When an O atom (bonded to 1 In and 3 Zn; 3.84 Å from the defect) at an O vacancy (charge +2; the missing O was bonded to 1 In, 1 Ga and 1 Zn; nearest metals In at 1.9 Å, Zn at 2.0 Å, Ga at 2.5 Å, Ga at 3.1 Å and Ga at 3.3 Å) in amorphous InGaZnO4 generated with a cooling rate of 270 K/ps is calculated with r²SCAN (remark: not checked against measurements; a learned potential made the glass; without the cell's charged background, about 0.2 eV higher per unit of positive charge; with the core hole its sign may differ), the initial-state O 1s core-level binding energy shift relative to the O average in the defect-free film is 0.28 eV and the O 1s BE shift (initial state only, same atom, defective minus pristine) is 0.24 eV.